- P63/m Ba4Ta2O9(0001) on I-42d CuAlS2(101): r²SCAN+rVV10 work of separation per unit area 0.665 J m⁻², shortest interatomic distance across the interface 1.88 Å, interface dipole -2.34 eV
- BaTi2O5(10-1)/tetragonal BaTiO3(110): r²SCAN+rVV10 work of separation per unit area 2.10 J m⁻², shortest interatomic distance across the interface 1.88 Å, interface dipole 0.180 eV
- HfN(100)/Ti3AlC(100): r²SCAN+rVV10 work of separation per unit area 3.18 J m⁻², shortest interatomic distance across the interface 2.09 Å, work function of HfN minus that of Ti3AlC -2.20 eV
- Pt(100)/Ta2B(001): r²SCAN+rVV10 work of separation per unit area 6.87 J m⁻², shortest interatomic distance across the interface 2.60 Å, work function of Pt minus that of Ta2B 0.742 eV
- Cmcm KCuO2(010) on Pm-3m BaSnO3(100), fit 2: r²SCAN+rVV10 work of separation per unit area 0.950 J m⁻², shortest interatomic distance across the interface 2.21 Å, interface dipole -3.29 eV
- β-W(111)/LaCu2(0001): r²SCAN+rVV10 work of separation per unit area 4.76 J m⁻², shortest interatomic distance across the interface 2.52 Å, work function of W minus that of LaCu2 0.0723 eV
- F-43m BeTe(110) on Fm-3m ZrO2(110): r²SCAN+rVV10 work of separation per unit area 0.897 J m⁻², shortest interatomic distance across the interface 1.51 Å, interface dipole 1.83 eV
- P21/m ZrS3(001) on R-3m Bi2Te2S(0001), fit 2: r²SCAN+rVV10 work of separation per unit area 0.295 J m⁻², shortest interatomic distance across the interface 3.73 Å, interface dipole -0.0229 eV
- Fm-3m Co2FeGa(110) on P21/c Ba3As14(010): r²SCAN+rVV10 (remark: this method failed a lab check: work of separation) work of separation per unit area 1.97 J m⁻²
- SrPd5(0001)/Al2Ge2O7(11-1): r²SCAN+rVV10 (remark: this method failed a lab check: work of separation) work of separation per unit area 1.39 J m⁻²
- AlAs(100)/InAs(110): r²SCAN+rVV10 work of separation per unit area 1.02 J m⁻², shortest interatomic distance across the interface 2.43 Å, interface dipole 0.866 eV
- NiSi(111)/Au(111): r²SCAN+rVV10 work of separation per unit area 2.62 J m⁻², shortest interatomic distance across the interface 2.44 Å, work function of NiSi minus that of Au -0.725 eV